DFT results

transition-state theory on r²SCAN+rVV10 gives a single antimony atom on the (211) face of molybdenum (remark: this method missed its lab check on barriers; the slab's magnetism may be an artefact; the prefactor is assumed, and may be tenfold off) an atomic exchange rate per path, adatom with surface atom, at 25 °C of 1.1e-17 s⁻¹, an atomic exchange rate per path, adatom with surface atom, at 100 °C of 8.1e-12 s⁻¹, an atomic exchange rate per path, adatom with surface atom, at 250 °C of 4e-05 s⁻¹ and an atomic exchange rate per path, adatom with surface atom, at 400 °C of 0.20 s⁻¹.